Calculated properties

When the Cl_C-C_Si complex in 4H-silicon carbide (4H polytype, charge +2, spin 1/2, on the hexagonal site of Si and the quasi-cubic site of C, about Cs symmetry, nucleus: Cl with 3 Si at 2.22 to 2.27 Å and 1 C at 2.53 Å, part of the defect, 2.53 Å from the atom with the most spin) is calculated with PBEsol on HSE06 geometries, the quadrupole coupling eQVzz/h of ³⁵Cl is 24.3 MHz and the net spin on the atom (in its Voronoi cell) is 0.021 electrons.
We ran HSE on Cl on O's site next to Ta on Zr's site in monoclinic ZrO2 (P21/c) (charge +1, spin 1/2, on the O site with 3 Zr at a mean 2.09 Å, about C1 symmetry, nucleus: Cl with 1 Ta at 2.37 Å, 2 Zr at 2.45 to 2.61 Å and 3 O at 2.63 to 2.71 Å, part of the defect, 2.37 Å from the atom with the most spin) and found that its quadrupole coupling eQVzz/h of ³⁵Cl is -13.5 MHz, its field-gradient asymmetry η is 0.89, its net spin on the atom (in its Voronoi cell) is 0.027 electrons, its net s spin on the atom (in its PAW sphere) is -0.001 electrons, its net p spin on the atom (in its PAW sphere) is -0.004 electrons and its net d spin on the atom (in its PAW sphere) is 0.008 electrons.